{"compound": "the aqueous oxidation of the Ge-Ge bond of GeH(GeH3)(SiH3)-GeH3 (a cluster model of SiGe) by peracetic acid", "system": "3 further explicit waters, etchant at 1 mol/L, one-step oxidation", "method": "ωB97M-V/SMD//B3LYP-D4", "remark": "this method missed its lab check; probably too high, as this functional overestimates saddles with a long O-O bond", "ΔG‡ (separated-reactant reference), 2 Ge-O bonds form while Ge-Ge and O-O break and H transfers, 25 °C [kJ mol⁻¹]": 150.9}